Simulation summary

When the reaction CCTBA → Co2(CO)5(C6H10)* + CO (CCTBA = dicobalt hexacarbonyl tert-butylacetylene) on amorphous Si$_3$N$_4$ with surface densities of 4.3 NH$_2$ and 4.3 NH per nm² (surface cell area 1.16 nm²) is calculated with r²SCAN+rVV10 (remark: one patch of a glass that a learned potential made; the reference surface relaxed to a lower form; the slab has a lower form), the Bader charge of the reacting N atom at the transition state is -1.60 e, the Bader charge of the reacting Co atom at the transition state is 0.69 e and the Bader charge of the reacting C atom at the transition state is 1.16 e.
When the reaction Mo(MeCp)(CO)2(NO) → O* + C8H7MoNO2* (Mo(MeCp)(CO)2(NO) = dicarbonyl(methylcyclopentadienyl)(nitrosyl)molybdenum) at a full inhibitor layer of aniline (bound by aniline → C6H6N* + ½ H2; 2.6 per nm²), less one molecule per cell, on bare Mo(110) slab (surface cell area 1.54 nm²) is calculated with r²SCAN+rVV10, the Bader charge of the reacting N atom at the transition state is -0.95 e and the Bader charge of the reacting O atom at the transition state is -0.82 e.
We ran r²SCAN+rVV10 on the reaction Mo(cht)(CO)3 → MoC10H8O3* (in which its C bonds to the surface's N; Mo(cht)(CO)3 = tricarbonyl(cycloheptatriene)molybdenum) on clean c-TaN(100), distorted (surface cell area 1.54 nm²) (remark: a structure isn't fully relaxed; the ideal slab's distortion is peculiar to this cell) and found that its Bader charge of the reacting N atom at the transition state is -1.56 e and its Bader charge of the reacting C atom at the transition state is 0.40 e.
When the reaction [C6H5N]H* + CoCp(CO)2 → [C6H5N]Co(CO)2* + CpH (CoCp(CO)2 = dicarbonyl(cyclopentadienyl)cobalt) at a full inhibitor layer of aniline (bound by aniline → C6H6N* + ½ H2; 2.0 per nm²) on bare Co(0001) (1.47 nm² cell) is calculated with r²SCAN+rVV10, the Bader charge of the reacting N atom at the transition state is -1.22 e, the Bader charge of the reacting H atom at the transition state is 0.34 e, the Bader charge of the reacting Co atom at the transition state is 0.68 e and the Bader charge of the reacting C atom at the transition state is -0.17 e.